Simulation summary

Within AM05, Ta8C5 (R-3m) is found to have an electronic DOS in a window of about ±0.4 eV centered on the Fermi energy of 0.427 states/eV per atom.

Within r2SCAN+rVV10, Sn2TaNb3Ge4Sb2 (I4mm) (in the unit cell of Bi2TaNb3Ge4Sb2) is found to have an electronic DOS in a window of about ±0.4 eV centered on the Fermi energy of 0.328 states/eV per atom.

Within PW91, IrCu3Al8 (C222) (+1% biaxial strain parallel to (001)) is found to have an electronic DOS in a window of about ±0.4 eV centered on the Fermi energy of 0.388 states/eV per atom.

Within DFT-LDA, ZrMn2 Laves phase (spin-paired calculation) is found to have an electronic DOS in a window of about ±0.4 eV centered on the Fermi energy of 1.369 states/eV per atom.

MnFe2PdB2 (Cmm2) (in the unit cell of MnFe2CoB2) was studied in DFT (PBEsol), where its electronic DOS in a window of about ±0.4 eV centered on the Fermi energy equals 0.830 states/eV per atom, its spin polarisation near the Fermi level equals 1.79 % and its largest atomic spin magnetic moment equals 1.672 μB.

Cu4HfSnO8 (P2/m) was studied in DFT (PBE), where its electronic DOS in a window of about ±0.4 eV centered on the Fermi energy equals 0.603 states/eV per atom.

Within AM05, Pb3P2As4I4 (P3m1) (remark: doubtful: the average over energy may be far from the value at the Fermi level itself, and can even change the other way) is found to have an electronic DOS in a window of about ±0.4 eV centered on the Fermi energy of 0.610 states/eV per atom.

Ti3Al3C5 (P6_3/mmc) was studied in r2SCAN meta-GGA, where its electronic DOS in a window of about ±0.4 eV centered on the Fermi energy equals 0.120 states/eV per atom.

Within r2SCAN meta-GGA, CsRbOs4O12 (I-4m2) is found to have an electronic DOS in a window of about ±0.4 eV centered on the Fermi energy of 0.528 states/eV per atom.

Nb3MoS7Se (P3m1) (+1.5% biaxial strain parallel to (0001)) was studied in PBE+D3(BJ) (remark: doubtful), where its electronic DOS in a window of about ±0.4 eV centered on the Fermi energy equals 0.542 states/eV per atom.

Zr4Nb2C3N3 (P-3m1) (+1.2% axial strain in the [11-20] direction) was studied in DFT (PBEsol), where its electronic DOS in a window of about ±0.4 eV centered on the Fermi energy equals 0.298 states/eV per atom, its strain energy equals 2.195 meV atom⁻¹ and its σ (uniaxial, tension positive) equals 4.930 GPa.

TaWMo2S8 (Pmm2) (+0.8% uniaxial strain along [001]) was studied in GFN1-xTB (tight binding), where its electronic DOS in a window of about ±0.4 eV centered on the Fermi energy equals 0.306 states/eV per atom, its strain energy equals 0.542 meV atom⁻¹ and its σ (uniaxial, tension positive) equals 1.258 GPa.